{"formula": "beta-NiZn", "sg": "No. 221", "xc": "DFT-r2SCAN", "ΔEf [eV atom⁻¹]": -0.24}